First-principles data

[r2SCAN meta-GGA] Au5Ba4Ge3 (Cm): N_5d(E_F) of Ba in states/(eV·Ba atom) = 0.31, N_5d(E_F) of Au in states/(eV·Au atom) = 0.054, N_4s(E_F) of Ge in states/(eV·Ge atom) = 0.035, N_4p(E_F) of Ge in states/(eV·Ge atom) = 0.38
[r2SCAN shifted to the HSE06 gap] CuO6RaSi2 (I4/mmm): direct absorption edge (α = 1 μm⁻¹) = 4.30 eV, computed absorption edge offset above E_g = 0.03 eV, direct absorption edge (α = 10 μm⁻¹) = 4.30 eV, 589 nm absorption coefficient due to k-conserving transitions = 0.00 per μm, ideal solar conversion efficiency of a 0.5 micron thick PV cell without phonon-assisted absorption = 0.0 %
[r2SCAN meta-GGA] ScCmO3 (Pnma): electron effective mass = 3.20 m0
[r2SCAN + SOC] Mg2CdZnS4 (I-42m): r²SCAN bandgap including SOC = 2.89 eV